Calculated properties

Ni2PdB in Cmcm | r2SCAN | average QTAIM atomic volume of Ni 9.9 Å^3 | average QTAIM atomic volume of Pd 14.3 Å^3 | average QTAIM atomic volume of B 7.0 Å^3